{"formula": "amorphous SiO2 with 4.1 OH per 100 Å² of surface", "case": "reaction [C2H3O2]* + HfCpCl3 → Cl* + [C2H3O2]Hf(C5H5)Cl2 (HfCpCl3 = trichloro(cyclopentadienyl)hafnium) at a full inhibitor layer of acetic acid (bound by AcOH + OH* → C2H3O2* + H2O; 3.4 per nm²), surface cell area 1.45 nm²", "xc": "r2SCAN+rVV10", "remark": "an unconfirmed saddle; one patch of a glass that a learned potential made; the slab has a lower form", "atoms-in-molecules (AIM) charge of the reacting Si atom at the transition state [e]": 3.29, "atoms-in-molecules (AIM) charge of the reacting O atom at the transition state [e]": -1.40, "atoms-in-molecules (AIM) charge of the reacting Hf atom at the transition state [e]": 2.40, "atoms-in-molecules (AIM) charge of the reacting Cl atom at the transition state [e]": -0.67}